{"formula": "clean (100)-oriented TiN surface", "case": "reaction Mo(PhEt)2 → Mo(PhEt)* + PhEt* (Mo(PhEt)2 = bis(ethylbenzene)molybdenum) at a full inhibitor layer of acetic acid (bound by AcOH → C2H3O2* + ½ H2; 5.6 per nm²), less one molecule per cell,, 1.78 nm² supercell, gas pressure 10 Pa", "xc": "transition-state theory on rev-vdW-DF2//r2SCAN+rVV10", "remark": "not checked against measurements; a by-product's leaving isn't counted; a spectator ligand has slipped on or left its metal; from a constrained structure, not a true saddle; with estimated vibrations", "base-10 logarithm of the per-site net rate in s⁻¹ at 150 °C, assuming no competing reactions": -26.1, "base-10 logarithm of the per-site net rate in s⁻¹ at 250 °C, assuming no competing reactions": -21.4, "base-10 logarithm of the per-site net rate in s⁻¹ at 350 °C, assuming no competing reactions": -18.3}
{"formula": "O at an interstitial site in a-InGaZnO4", "case": "EF − E_CBM = 0, Δμ = 0 with respect to ½O2", "xc": "HISS", "remark": "a learned potential made the glass; not checked against measurements, and a related check on crystals missed", "standard deviation of the defect formation energy across sites (q = 0) [eV]": 0.22, "standard deviation of the defect formation energy across sites (q = -2) [eV]": 0.38}
{"formula": "a-InGaO (In:Ga = 1:5)", "case": "Ga atom (bonded to 6 O; 2.82 Å from the defect) at interstitial H (charge +1; as a hydroxyl; nearest metals Ga at 2.3 Å, Ga at 2.4 Å, Ga at 2.5 Å, Ga at 2.8 Å and Ga at 3.4 Å)", "xc": "HSE06 on r2SCAN geometries", "remark": "such values missed their lab check; a learned potential made the glass; includes a lasting rearrangement of the glass", "⁷¹Ga quadrupole coupling C_Q (eQV_zz/h) [MHz]": 15.3}
{"formula": "cubic tungsten", "sg": "Im-3m, #229", "case": "under (112)[11-1] shear, all other stress components relaxed", "xc": "r²SCAN", "remark": "this method missed its lab check; in r2SCAN an instability sets in before the peak", "ideal shear strength (ISS) taken as the first peak in true stress [GPa]": 28.3, "ideal-strength-to-shear-modulus ratio": 0.163}
{"formula": "loss of one H atom from adsorbed CH3C(O)CC(CH3)O to the Mo(110) surface, leaving CH3C(O)CC(CH2)O* and H*", "xc": "rev-vdW-DF2", "length of the breaking C-H bond in the transition state [Å]": 1.45, "magnitude of the TS imaginary frequency with the slab atoms held fixed [cm-1]": 942, "net Bader charge of the adsorbate at the transition state [e]": -1.94, "ΔE_ZPE‡ for the forward reaction [eV]": -0.14}
{"formula": "amorphous indium gallium zinc oxide with an atomic ratio of In:Ga:Zn = 5:1:6", "case": "In atom (neighbours O at 2.08, 2.11, 2.14, 2.17 and 2.20 Å; nearest metal Zn at 3.06 Å; 4.86 Å from the defect) at an O vacancy holding one H (charge 0; as H on metal; the missing O was bonded to 2 In and 2 Zn; nearest metals In at 2.0 Å, Zn at 2.0 Å, In at 2.2 Å, Zn at 2.7 Å and Ga at 3.6 Å)", "xc": "HSE06 on r2SCAN geometries", "remark": "a learned potential made the glass; this form is never the stable one in HSE06", "s-projected atomic spin population (PAW sphere) [electrons]": 0.001, "atomic p spin population (PAW sphere) [electrons]": 0.001, "d component of the site-projected spin magnetisation (PAW sphere) [electrons]": 0.000}
{"formula": "a shorted capacitor of polar (Pca21) Hf0.5Zr0.5O2 (001) between W(110) electrodes", "case": "8 cation planes thick, ordered alloy, at +2% biaxial strain, bcc W strained to fit the film, abrupt single-domain model, polarization counted from cubic fluorite", "xc": "PBEsol on r2SCAN+rVV10 geometries", "remark": "the same calculation in r2SCAN+rVV10 missed its lab check; includes any change in the interface's bonding", "Φn(P away from electrode) − Φn(P toward electrode) [eV]": -0.31}
{"formula": "[RuF5(OH)]3- (solvent: water)", "case": "six-coordinate octahedral, total spin 1/2", "xc": "ωB97M-V/SMD//B3LYP-D4 with no outer waters", "highest occupied MO energy [eV]": -7.269, "LUMO energy (may be a diffuse state) [eV]": 1.190, "solvation energy ΔE_solv in implicit solvent [kJ/mol]": -1907.5, "μ (center-of-mass origin) [D]": 2.43}
{"formula": "the aqueous equilibrium [Mn(NH3)2(H2O)4]²⁺ ⇌ [Mn(NH3)2(OH)(H2O)3]⁺ + H⁺", "xc": "ωB97M-V/SMD//B3LYP-D4 with 12 explicit outer waters", "remark": "this method missed its lab check; the method's mean absolute error on like measurements is 1.6 log units", "pKa (25 °C)": 8.0, "standard Gibbs energy of reaction (ΔrG°) at 25 °C [kJ/mol]": 45.7}
{"formula": "the gas-phase reaction La(acnac)3 → La(acnac)2 + acnac", "case": "acnac: 4-methylamino-3-penten-2-onato", "xc": "PBE0-D3(BJ)", "interatomic distance from lanthanum to the nitrogen atom of the leaving ligand in the reactant [Å]": 2.594, "interatomic distance from lanthanum to the oxygen atom of the leaving ligand in the reactant [Å]": 2.344, "total WMBO to the leaving ligand": 0.92, "net Bader charge on the leaving group in the reactant [e]": -0.76, "electronic dissociation energy to unrelaxed fragments [kJ/mol]": 548}
{"formula": "Si(111), with one H on each top Si atom, after adsorbing 3.5 HCl per nm²", "case": "1.15 nm² cell", "xc": "r2SCAN+rVV10", "remark": "a rebuilt layer, which a real surface needn't reach; this method missed its lab check on level shifts", "change in the vacuum level from the unmodified surface, with potentials aligned deep in the slab [eV]": 0.45}
{"formula": "interstitial C at the metastable form of the coincidence interface of NiAl(110) with N-terminated wurtzite AlN(000-1)", "case": "areal solute density 1/0.93 nm⁻², commensurate 8:11 surface cells, θ = 12.4°, ε(AlN) = 3.7%, -2.7%", "xc": "RPBE", "remark": "the same calculation in r2SCAN missed its lab check; an idealized interface, with no sites tried inside the AlN; the clean interface may be only metastable; the conductor would break within itself first; the fracture surfaces are metastable; includes a transfer of charge that parted faces wouldn't have", "solute-induced change in the work of separation per solute atom in the Rice-Wang model, solute on the AlN side after fracture (negative = embrittling) [eV]": -2.82}